Simulation summary

crystal; space group; system; functional; lowest Γ-point phonon frequency excluding acoustic modes (imaginary reported as negative) [cm⁻¹]
lanthanum scandium sulfide LaScS3; Cmcm, no. 63; constrained to the LaYS3 lattice; DFT-PBEsol; 69.92